Calculated properties

Task: estimate the transition-state theory on r2SCAN+rVV10 result for SiH4 adsorbed on H-terminated Si(110) (one H per top-layer Si atom) (simulation cell cross-section 1.25 nm²) (remark: not checked against measurements).
Answer: log10 of the rate coefficient for molecular desorption in s⁻¹ at 450 °C 13.1

Q: What does PBE0-D3(BJ) give for the gas-phase reaction ZnHF → Zn + HF (remark: not checked against measurements)?
A: The reaction enthalpy at 298 K is 61.3 kJ/mol and the reaction entropy at 298 K and 1 bar is 102 J/(mol K).

Q: What does rev-vdW-DF2 give for WF6 adsorbed on bare β-Mo2N(001) (coverage 0.69 per nm², intact) (remark: the surface is metastable, as it has a lower form)?
A: The closest bonding distance of adsorbate W to surface Mo is 2.67 Å.

Task: estimate the HSE06 result for V_O defect in the interface region of a-HfO2 on a-In3GaZn2O8 (a-HfO2 side, 2.0 Å from interface 1, local coordination 2 Hf + 1 Zn) (remark: one site in one model; the carrier is trapped on other atoms nearby; this method missed its lab check).
Answer: isotropic 115In hyperfine parameter at the most spin-polarized atom in charge state +1 4739.3 MHz

Task: estimate the r2SCAN-D4//ωB97X-D3(BJ) result for the gas-phase dissociation BaH → Ba + H (remark: not checked against measurements).
Answer: 0 K bond dissociation energy 2.42 eV

Q: What does PBEsol ΔSCF on r2SCAN+rVV10 geometries give for a surface Zr atom (bonded to 6 O, and to O of the adsorbate; 1.3 Å below the adsorbate-free surface's top heavy atom) beside intact adsorbed MeOH on pristine monoclinic ZrO2(-111) (adsorbed at an areal density of 0.75/nm²) (remark: its lab check passed, but had no case like this; its calibration, in a metal, may not carry over; less sure for a transition metal in a compound)?
A: The Zr 3d5/2 BE (vs. E_vac of the adsorbate-free surface, one-point calibration to experiment) is 186.47 eV.

Task: estimate the r2SCAN+rVV10//rev-vdW-DF2 result for dissociation of adsorbed N2H4 into 2 adsorbed NH2 on Mo(111) (remark: the same calculation in rev-vdW-DF2 missed its lab check).
Answer: forward activation barrier from the adsorbed reactant 0.33 eV and ETS relative to the gas-phase reactant -1.28 eV

Task: estimate the PBEsol (partly with r2SCAN force constants) + T-matrix and Boltzmann transport result for Re on C's site in C (Fd-3m) (charge -1, no free-carrier scattering, 1e20 defects/cm³) (remark: the same calculation in r2SCAN missed its lab check on dopants that give free carriers; from a small supercell, whose images affect the defect strongly).
Answer: average mass-only phonon-defect scattering rate at 4 THz 31 ns⁻¹, average mass-only phonon-defect scattering rate at 6 THz 1500 ns⁻¹, average mass-only phonon-defect scattering rate at 8 THz 210 ns⁻¹, average mass-only phonon-defect scattering rate at 12 THz 71 ns⁻¹, average mass-only phonon-defect scattering rate at 16 THz 54 ns⁻¹ and average mass-only phonon-defect scattering rate at 24 THz 80 ns⁻¹

Task: estimate the PBEsol at r2SCAN's lattice result for the Cd-O pair (Cd_In–O_P) in cubic indium(III) phosphide (F-43m) (charge 0, C3v symmetry, local vibrational mode: the 2nd highest of 2, in a phonon gap) (remark: its lab check passed, but had no case like this; the structure may be metastable in r2SCAN).
Answer: harmonic mode frequency ω (64-site supercell, Brillouin zone sampled at one point) 215 cm-1

Task: estimate the r2SCAN+rVV10 result for InMe3 adsorbed on Ge(100)-(2×1), with one Cl on each dimer atom (non-dissociative adsorption, θ = 0.78 nm⁻²) (remark: at best metastable, as a reacted form is lower in r2SCAN+rVV10).
Answer: closest bonding distance of adsorbate In to surface Cl 3.06 Å and largest adsorption-induced change in In-C bond length 0.012 Å

Task: estimate the HSE06 result for N on the O site in ordered Hf0.5Zr0.5O2 (Pc) (ordered phase of the alloy, minimum-energy defect configuration at each q) (remark: not checked against measurements).
Answer: charge-state transition level (1+/2+) referenced to the VBM 1.77 eV, d(ET − EV)/dp, +2/+1 level -10 meV/GPa and pressure coefficient of the (+2/+1) transition level relative to the conduction band, as depth below the CBM 21 meV/GPa

Task: estimate the ωB97M-V/C-PCM//B3LYP-D4 result for OH⁻-mediated Ga–Sb bond scission in the GaSb model cluster GaCl2(H2O)-SbH2 in water (3 additional explicit water molecules, 1 M etchant, hydrolysis) (remark: this method missed its lab check; the metal has fewer neighbors than in many solids, so may react far more easily than its film; the metal may hold too few waters; ωB97M-V's barriers on metals are below measured ones).
Answer: Gibbs free energy of activation ΔG‡ at 25 °C for the greatest climb from the reactants or any previously reached minimum 169.2 kJ/mol and log10(k_Eyring/s⁻¹) per bond at 25 °C with 1 mol/L etchant -16.9

Task: estimate the RPBE//rev-vdW-DF2 result for O2 on Rh(111) at an initial Cp coverage of 1.9 nm⁻² (cell cross-section 1.57 nm^2) (remark: the same calculation in rev-vdW-DF2 missed its lab check on clean surfaces).
Answer: E_ads (negative if bound) -1.02 eV

Q: What does HSE06 on r2SCAN geometries give for an O atom (neighbours Zn at 1.91 Å (which has 4 O), Zn at 1.99 Å (4 O), Zn at 2.08 Å (4 O), In at 2.27 Å (6 O); 2.49 Å from the defect) at an O vacancy holding two H (charge +1; as two H on metals; the missing O was bonded to 1 In and 3 Zn; nearest metals Zn at 2.0 Å, Zn at 2.1 Å, In at 2.2 Å, Zn at 2.8 Å and Zn at 3.3 Å) in a-In–Ga–Zn–O with cation ratio In:Ga:Zn = 3:1:1 (remark: a learned potential made the glass; the structure isn't a minimum in HSE06; this form is never the stable one in HSE06)?
A: The site-projected s spin magnetisation (PAW sphere) is 0.003 electrons and the p-orbital spin population in the atom's PAW sphere is 0.133 electrons.

Task: estimate the DD-r2SCAN result for Bi on the In site in c-indium(III) oxide (indium site having 6 oxygen neighbours, mean distance 2.19 Å, excess of spin-up over spin-down worth 1 μB at charge +1 and 0 μB at charge 0).
Answer: charge-state transition level (0/1+) referenced to the VBM 2.21 eV and donor ionization energy (0/1+) 1.31 eV

Q: What does CCSD(T)//ωB97X-D3(BJ) give for the dissociative (e,2e) reaction of gas-phase SeO2(OH) leading to neutral SeO(OH) and the O⁺ ion (remark: not checked against measurements)?
A: The thermochemical reaction threshold ΔE(0 K) is 16.07 eV.